Calculated properties

monoclinic AsSeCl [#12] was studied in EV93, where its theoretical lowest direct bandgap equals 1.394 eV.

The (100) surface of MgGa2GeN4 [I-42m] (11.4 Å film) was studied in HSE12, where its theoretical bandgap equals 1.28 eV.

The (101) face of tetragonal CuInSn [#131] (thickness t = 10.9 Å) was studied in DFT-r2SCAN, where its theoretical bandgap equals 0.00 eV.

A neutral vacant bismuth site (4-fold site) in tetragonal KMg₄Bi₃ [#123] (vs. pure elements, 32 atoms/cell) was studied in DFT-PBEsol (remark: doubtful), where its E_f equals 1.99 eV.

Within DFT-HSE06, gallium replacing germanium (site 3 of 7) in monoclinic Ge₇C [#6] (1 in every 28 substituted) is found to have an electronic DOS in a window of about ±0.4 eV centered on the Fermi energy of 0.089 states/eV per atom.

Within DFT-PBEsol, bismuth replacing molybdenum in A15 Mo₃Al (1 in every 24 substituted) is found to have a substitutional energy of 3.84 eV.

Antimony replacing lead in tetragonal Cs₂PbCrCl₆ [#87] (1 in every 4 substituted) was studied in MS-PBEl (remark: doubtful: it includes the strain energy of another functional's geometry), where its substitutional energy equals 1.82 eV.

Within DFT-r2SCAN, tetragonal Ti₂NbSi₂ [#127] is found to have a R at 589 nm of 50.07 %, a real refractive index (589 nm) of 3.433, an imaginary part of the refractive index at 589 nm of 2.802, a real refractive index (193 nm) of 2.018 and an imaginary part of the refractive index at 193 nm of 2.492.

A (100) film of Nb2In5 (about 10 Å thick, with Zn for the outermost In) was studied in mBEEF, where its theoretical bandgap equals 0.00 eV.

Within DFT-r2SCAN, Mg2AgGaSe3S [Cm] is found to have a CBM effective mass of 0.19 m0.

A neutral Mg-on-Bi antisite in Mg6Bi2N [Fm-3m] (36-atom cell) was studied in DFT-r2SCAN, where its electronic DOS in a window of about ±0.4 eV centered on the Fermi energy equals 0.176 states/eV per atom.

The (10-10) face of hexagonal CoO [#186] (thickness t = 14.9 Å) was studied in DFT-r2SCAN (remark: not the ground state), where its largest local magnetic moment (spin contribution) equals 2.620 μB.

Within PET-OMAD-S (machine-learned potential), orthorhombic LaAgZn₂ [#62] is found to have a V/N of 20.0 A^3/atom.

Within DFT-HSE06, the (11-20) surface of BeHgZn2S4 [R3m] (5.6 Å film) is found to have a γ_surf of 0.33 J m-2.

Within DFT-HSE06, the (100) face of tetragonal SrGaAlSe₄ [#125] (thickness t = 11.5 Å) is found to have a CBM depth below vacuum of 3.57 eV.

The (11-20) face of rhombohedral BaNiGa₂ [#166] (thickness t = 4.1 Å) was studied in DFT-PBEsol, where its theoretical bandgap equals 0.00 eV.

Within vdW-DF-C09, Hg2Zn2S2TeSe [Cm] is found to have a heat of formation of -0.38 eV atom⁻¹.

A neutral Br vacancy (site 1 of 3) in NbTeBr3 [P2/c] (40-atom cell) was studied in DD-r2SCANH, where its theoretical widest gap in the density of states around E_F equals 1.529 eV, its theoretical electronic gap between occupied and empty levels equals 1.529 eV, its net spin magnetization integrated over the cell equals 1 μB and its largest local magnetic moment (spin contribution) equals 0.880 μB.

Within SevenNet-0 (machine-learned potential), LiFePb2O6 [R3] is found to have a G_VRH of 40.41 GPa, a modulus of elasticity (Hill average) of 102.5 GPa, an elastic constant C11 of 148.9 GPa, an elastic constant C12 of 65.52 GPa, an elastic constant C13 of 37.36 GPa and an elastic constant C33 of 103.6 GPa.

Within MACE-MPA-0 (machine-learned potential), neutral interstitial copper in monoclinic ScCuSnS₃ [#11] (vs. pure elements, 36 atoms/cell) is found to have an E_f of 0.18 eV.

Within DFT (LDA), a nanosheet of Fe₂NiTe₂ is found to have an electronic DOS in a window of about ±0.4 eV centered on the Fermi energy of 0.874 states/eV per atom, a spin polarisation near the Fermi level of -27.19 % and a largest local magnetic moment (spin contribution) of 2.267 μB.

Within PET-OMat-S (machine-learned potential), orthorhombic Sr₂Ni₃ [#71] (remark: without LO-TO splitting) is found to have an ω_max(Γ) of 223 cm⁻¹.

A (100) film of PdF4 (about 12 Å thick, with Br for the outermost F) was studied in HISS (remark: doubtful: this k-mesh is coarse for a metal), where its ionization potential (IP) equals 9.06 eV.

Phosphorus replacing oxygen (site 3 of 8) in beta-BiTaO₄ (1 in every 16 substituted) was studied in DFT-r2SCAN, where its net spin magnetization integrated over the cell equals 1 μB and its largest local magnetic moment (spin contribution) equals 0.539 μB.